Crystal, Method, Remark, log10 of the rate constant of the forward reaction in s⁻¹ at 200 °C, log10 of the rate constant of the forward reaction in s⁻¹ at 300 °C, log10 of the rate constant of the forward reaction in s⁻¹ at 400 °C, "log10 of the reverse rate constant in s⁻¹ at 300 °C, per site at unit coverages"
the reaction CH3NC* → CH3N* + C* on Mo(321), harmonic transition-state theory on RPBE//rev-vdW-DF2, -, 4.5, 6.0, 7.1, 0.2
*CH3CH2CH2C → *CH3CH2CHC + *H on Al3Ti(110) (Al-terminated), harmonic transition-state theory on optB88-vdW//rev-vdW-DF2, the same calculation in rev-vdW-DF2 missed its lab check on barriers, 7.7, 8.6, 9.3, 10.2